r²SCAN run on amorphous In-Ga-Zn-O (In:Ga:Zn = 3:1:1), O atom (neighbours Ga at 1.82 Å (which has 4 O), Ga at 2.04 Å (6 O), In at 2.17 Å (4 O); 4.14 Å from the defect) at an O vacancy holding one H (charge 0; as H on metal; the missing O was bonded to 2 In and 2 Zn; nearest metals Zn at 1.9 Å, In at 2.3 Å, In at 2.3 Å, Zn at 2.5 Å and Zn at 3.1 Å) (remark: not checked against measurements; a learned potential made the glass; it may ionize in a larger cell; this form is never the stable one in HSE06) finished: isotropic ¹⁷O hyperfine coupling = -86.0 MHz, principal ¹⁷O hyperfine value (smallest in size) = -75.0 MHz, principal ¹⁷O hyperfine value (middle in size) = -75.0 MHz, principal ¹⁷O hyperfine value (largest in size) = -107 MHz
B2GP-PLYP-D3(BJ)//ωB97X-D3(BJ) run on gas-phase dissociative electron attachment e⁻ + SiCpF3 → SiCpF2⁻ + F (remark: not checked against measurements) finished: thermochemical threshold energy at 0 K = 4.73 eV
optB88-vdW//rev-vdW-DF2 run on reaction Al(CH3CH(CH2)CH3)I2* → AlI2* + CH3CH(CH2)CH3* on Al/Cu-terminated θ-CuAl2(101) (remark: this method puts whole depositions too far uphill) finished: reaction energy (each species adsorbed separately) = 0.34 eV
HSE run on polar orthorhombic (Pca21) ZrO2 with N on 3.12% of the anion sites and Cl on 3.12% of the anion sites, stress-free, Zr32O60N2Cl2 cell (remark: not checked against measurements) finished: lattice constant a = 5.301 Å, lattice constant b = 5.094 Å, lattice constant c = 5.114 Å
TASK run on •N≡Si2Ga center near the Si3N4 interface with polar GaN surfaces, 1.3 Å deep in a-Si3N4 on Ga-face GaN (0001), interface 1 (remark: one site in one model; one charge is only metastable; the glass itself may hold the carrier; the carrier is trapped on other atoms nearby; involves a charge at which the stack's own anions bond to each other; the same calculation in HSE06 missed its lab check) finished: transition level above valence band of GaN (+1/0) = 0.34 eV
HSE run on ZrSiO4 (I41/amd), Se on O's site (remark: this charge state isn't settled) finished: distance from the Se atom to its nearest neighbour, O (charge +6) = 1.64 Å, displacement of the Se atom from the lattice site (charge +6) = 1.49 Å, distance from the Se atom to its nearest neighbour, O (charge +4) = 1.71 Å, displacement of the Se atom from the lattice site (charge +4) = 1.12 Å, distance from the Se atom to its nearest neighbour, O (charge +3) = 1.73 Å, displacement of the Se atom from the lattice site (charge +3) = 0.90 Å
HSE run on GaN, fluorine interstitial neighboring a phosphorus-for-nitrogen substitution, total magnetization (μB): 0 for q = +3, 1 for q = +2, metastable minimum for q = +3 (remark: it has rearranged away from the named sites; one charge is never the lowest (negative U); such values missed their lab check) finished: relaxation energy (charge +3, from the geometry of charge +2) = 0.55 eV, Huang Rhys factor (charge +3, from the geometry of charge +2) = 21, effective phonon energy (charge +3, along the +3/+2 configuration coordinate) = 21 meV, relaxation energy (charge +2, from the geometry of charge +3) = 0.71 eV, Huang Rhys factor (charge +2, from the geometry of charge +3) = 24, effective phonon energy (charge +2, along the +3/+2 configuration coordinate) = 25 meV
HISS run on Ge, indium at a substitutional site neighboring indium at a substitutional site, spin-polarized, total moment 1 μB at charge state -1 and 0 μB at charge state -2 (remark: the pair isn't bound at some charges; this method missed its lab check) finished: transition level above valence band (-1/-2) = 0.74 eV, transition level below conduction band (-1/-2) = 0.32 eV